DFT results

Crystal & Symmetry & System & Method & Bulk modulus [GPa] \\
\hline
yttrium zirconium tantalum oxide YZrTaO6 & Pc, #7 & without spin polarization & r2SCAN meta-GGA & 174 \\
beryllium tantalum nitride BeTaN2 & P63mc, #186 & - & r2SCAN meta-GGA & 262 \\
strontium cadmium germanide SrCdGe & Pnma, #62 & - & r2SCAN meta-GGA & 49 \\
HgTlSi7As & P3m1, #156 & - & r2SCAN+rVV10 & 45 \\
Eu2ScP2Cl & P-3m1 & - & r2SCAN meta-GGA & 52 \\
YHTe & P-6m2, #187 & - & r2SCAN+rVV10 & 75 \\
cesium silver barium telluride CsAg2BaTe4 & I4mm, #107 & without spin polarization & r2SCAN+rVV10 & 33 \\
Tm2Te4O11 & C2/c & - & r2SCAN+rVV10 & 76 \\